{"compound": "CaAg₂F₁₂", "space_group": "#115", "method": "r2SCAN+rVV10", "mean electron mass [electron masses]": 1.40}
{"compound": "ZrWAl", "space_group": "#74", "method": "DFT-r2SCAN", "width of hyperbolic range [eV]": 0.00, "mean interband ε2 from 800 to 2500 nm": 39}